Simulation summary

| compound | system | functional | remark | result |
|---|---|---|---|---|
| H atom transfer from adsorbed CH3OH to the Si-terminated Mo5Si3(110) surface, leaving CH2OH* | - | harmonic transition-state theory on rev-vdW-DF2 | this method missed its lab check on barriers | log10(kf/s⁻¹) at 200 °C 3.7; log10(kf/s⁻¹) at 300 °C 5.2; log10(kf/s⁻¹) at 400 °C 6.3; lg(k_rev/s⁻¹) at 300 °C, site-normalised, unit coverages 3.1; log10 of the fraction of gas-phase collisions with the surface that lead to reaction at 300 °C -6.4 |
| the reaction NH3* + Br* → NH2* + HBr* on Si-terminated tetragonal MoSi2(112) | - | harmonic transition-state theory on RPBE//rev-vdW-DF2 | a lower minimum lies just before the saddle | log10 of the forward rate constant in site⁻¹ s⁻¹ at 200 °C and unit coverages 2.0; log10 of the forward rate constant in site⁻¹ s⁻¹ at 300 °C and unit coverages 4.1; log10 of the forward rate constant in site⁻¹ s⁻¹ at 400 °C and unit coverages 5.5 |
| the reaction AlH3* → AlH2* + H* on Al/Co-terminated CoAl(110) | - | harmonic transition-state theory on r2SCAN+rVV10//rev-vdW-DF2 | the same calculation in rev-vdW-DF2 missed its lab check on barriers; the slab's lower magnetic state isn't used | log10(kf/s⁻¹) at 200 °C 13.0; log10(kf/s⁻¹) at 300 °C 13.1; log10(kf/s⁻¹) at 400 °C 13.1; lg(k_rev/s⁻¹) at 300 °C, site-normalised, unit coverages 11.9; log10 of the fraction of gas-phase collisions with the surface that lead to reaction at 300 °C 0.0 |
| reaction RuO(tmm)* → RuO* + tmm* on Ru(10-15) | tmm: trimethylenemethane | harmonic transition-state theory on RPBE//rev-vdW-DF2 | - | log10(kf/s⁻¹) at 200 °C 7.4; log10(kf/s⁻¹) at 300 °C 8.4; log10(kf/s⁻¹) at 400 °C 9.1; lg(k_rev/s⁻¹) at 300 °C, site-normalised, unit coverages 7.6 |
| reaction (MeCp)* + O* → cyclo[C(CH2)CHCHCHCH]* + OH* on Rh(211) | - | harmonic transition-state theory on rev-vdW-DF2 | this method missed its lab check on barriers | log10 of the forward rate constant in site⁻¹ s⁻¹ at 200 °C and unit coverages 2.8; log10 of the forward rate constant in site⁻¹ s⁻¹ at 300 °C and unit coverages 4.5; log10 of the forward rate constant in site⁻¹ s⁻¹ at 400 °C and unit coverages 5.7; lg(k_rev/s⁻¹) at 300 °C, site-normalised, unit coverages 0.9 |
| C–N bond cleavage in chemisorbed CN, leaving C and N adatoms on Mo(111) | - | harmonic transition-state theory on rev-vdW-DF2 | this method missed its lab check on barriers | log10(kf/s⁻¹) at 200 °C 5.0; log10(kf/s⁻¹) at 300 °C 6.4; log10(kf/s⁻¹) at 400 °C 7.4; lg(k_rev/s⁻¹) at 300 °C, site-normalised, unit coverages 4.8 |
| Al(CH3CH(CH2)CH3)3* + TiI4* → Al(CH3CH(CH2)CH3)3I* + TiI3* on the Al-terminated Al3Ti(110) surface | - | harmonic transition-state theory on rev-vdW-DF2 | this method missed its lab check on barriers | log10 of the forward rate constant in site⁻¹ s⁻¹ at 200 °C and unit coverages 10.2; log10 of the forward rate constant in site⁻¹ s⁻¹ at 300 °C and unit coverages 10.7; log10 of the forward rate constant in site⁻¹ s⁻¹ at 400 °C and unit coverages 11.0; lg(k_rev/s⁻¹) at 300 °C, site-normalised, unit coverages 9.6 |
| Al(CH3)3Cl* + Ti(CH3)Cl2* ⟶ Ti(CH3)2Cl2* + Al(CH3)2Cl* step at the Al-terminated γ-TiAl (110) slab | - | harmonic transition-state theory on RPBE//rev-vdW-DF2 | may include the slab's own magnetism; the saddle is only one stage's, and another may be higher; DFT didn't follow the whole path | log10 of the forward rate constant in site⁻¹ s⁻¹ at 200 °C and unit coverages 7.8; log10 of the forward rate constant in site⁻¹ s⁻¹ at 300 °C and unit coverages 8.6; log10 of the forward rate constant in site⁻¹ s⁻¹ at 400 °C and unit coverages 9.2 |
| the reaction Al(CH3)2Cl* → Al(CH3)Cl* + CH3* on Al-terminated θ-CuAl2(001) precovered with 15.7 Al per nm² | 1.46 nm² cell | harmonic transition-state theory on rev-vdW-DF2 | this method missed its lab check on clean surfaces' barriers; may be too fast, as any rise to the separated fragments isn't counted | log10(kf/s⁻¹) at 200 °C 10.5; log10(kf/s⁻¹) at 300 °C 10.9; log10(kf/s⁻¹) at 400 °C 11.1; log10 of the fraction of gas-phase collisions with the surface that lead to reaction at 300 °C 0.0 |
| the reaction CH3CH2CH2CH2* → CH3CH2CH2CH* + H* on Si-terminated C54-TiSi2(111) | - | harmonic transition-state theory on rev-vdW-DF2 | this method missed its lab check on barriers | log10(kf/s⁻¹) at 200 °C 4.9; log10(kf/s⁻¹) at 300 °C 6.3; log10(kf/s⁻¹) at 400 °C 7.4; lg(k_rev/s⁻¹) at 300 °C, site-normalised, unit coverages 9.0 |
| CH3N* dissociation to CH3* + N* over Si-terminated TiSi(210) (lattice constants b < c < a) | - | harmonic transition-state theory on rev-vdW-DF2 | this method missed its lab check on barriers | log10(kf/s⁻¹) at 200 °C -3.7; log10(kf/s⁻¹) at 300 °C -0.7; log10(kf/s⁻¹) at 400 °C 1.4; lg(k_rev/s⁻¹) at 300 °C, site-normalised, unit coverages 0.4 |
| reaction TaCp(NH)(CO)* → TaCpN(CO)* + H* on N-terminated ε-TaN(10-11) | - | harmonic transition-state theory on r2SCAN+rVV10//rev-vdW-DF2 | the same calculation in rev-vdW-DF2 missed its lab check on barriers | log10(kf/s⁻¹) at 200 °C 1.2; log10(kf/s⁻¹) at 300 °C 3.3; log10(kf/s⁻¹) at 400 °C 4.8; lg(k_rev/s⁻¹) at 300 °C, site-normalised, unit coverages -0.4 |
| the reaction SiH3CH3* → CH3* + SiH3* on Ni/Si-terminated NiSi(111) | - | harmonic transition-state theory on rev-vdW-DF2 | this method missed its lab check on barriers | log10(kf/s⁻¹) at 200 °C -2.2; log10(kf/s⁻¹) at 300 °C 0.2; log10(kf/s⁻¹) at 400 °C 1.9; lg(k_rev/s⁻¹) at 300 °C, site-normalised, unit coverages -9.8; log10 of the fraction of gas-phase collisions with the surface that lead to reaction at 300 °C -11.5 |
| C2H6(a) → C2H5(a) + H(a) on the Ir(111) facet | - | harmonic transition-state theory on rev-vdW-DF2 | this method missed its lab check on barriers | log10(kf/s⁻¹) at 200 °C 7.2; log10(kf/s⁻¹) at 300 °C 7.9; log10(kf/s⁻¹) at 400 °C 8.5; lg(k_rev/s⁻¹) at 300 °C, site-normalised, unit coverages 7.1; log10 of the fraction of gas-phase collisions with the surface that lead to reaction at 300 °C -4.0 |
| the reaction AlHI* → AlH* + I* on Al/Rh-terminated RhAl(110) | - | harmonic transition-state theory on RPBE//rev-vdW-DF2 | a bond is so stretched that an adsorbate may be little more than its pieces | log10(kf/s⁻¹) at 200 °C 3.8; log10(kf/s⁻¹) at 300 °C 5.3; log10(kf/s⁻¹) at 400 °C 6.3 |
| surface reaction Al(Me-amd)Cl(ads) → AlCl(ads) + Me-amd(ads) on NiAl(110) with mixed Al/Ni termination | Me-amd: N,N'-dimethylacetamidinate | harmonic transition-state theory on RPBE//rev-vdW-DF2 | no saddle was found on the path | log10(kf/s⁻¹) at 200 °C 3.4; log10(kf/s⁻¹) at 300 °C 5.0; log10(kf/s⁻¹) at 400 °C 6.1; lg(k_rev/s⁻¹) at 300 °C, site-normalised, unit coverages 9.2 |